a-InGaZnO<sub>4</sub> at a low density of 5.53 g/cm³, O atom (neighbours Ga at 1.91 Å (which has 4 O), Zn at 1.92 Å (2 O), Zn at 2.12 Å (4 O), In at 2.27 Å (6 O); 3.37 Å from the defect) at an O vacancy holding one H (charge 0; as H on metal; the missing O was bonded to 1 In and 2 Zn; nearest metals Zn at 1.5 Å, Zn at 2.2 Å, In at 2.3 Å, Ga at 3.0 Å and Zn at 3.4 Å) by HSE06 on r²SCAN geometries (remark: not checked against measurements; a learned potential made the glass; it may ionize in a larger cell; this form is never the stable one in HSE06) → one-third of the trace of the ¹⁷O hyperfine tensor -55.2 MHz, principal value of A(¹⁷O) with the smallest magnitude -48.6 MHz, ¹⁷O hyperfine coupling A<sub>yy</sub> (intermediate-magnitude principal value) -49.1 MHz, ¹⁷O hyperfine principal value (largest in magnitude) -67.8 MHz